When the V_Se-Nb_W complex in 2H-tungsten(IV) selenide (2H polytype, at the measured lattice, charge -1) is calculated with r²SCAN (remark: such values missed their lab check, which had only other elements), the initial-state Se 3d binding-energy shift from the perfect crystal (mean over 2 atoms 4.1 Å from the defect's centre) is -0.33 eV and the initial-state W 4f binding-energy shift from the perfect crystal (mean over 2 atoms 4.2 Å from the defect's centre) is -0.42 eV.